Simulation summary

formula	case	theory	remark	¹⁷O quadrupole coupling C_Q (eQV_zz/h) [MHz]	ηQ
amorphous InGaZnO4 (cooled at 3 K/ps)	O atom (bonded to 2 In and 1 Zn; to 2 In and 2 Zn without the defect; 2.47 Å from the defect) at an O vacancy (charge +2; the missing O was bonded to 3 In; nearest metals In at 1.9 Å, In at 2.3 Å, In at 2.3 Å, Ga at 3.0 Å and Ga at 3.5 Å)	r2SCAN meta-GGA	such values missed their lab check; a learned potential made the glass	5.84	0.07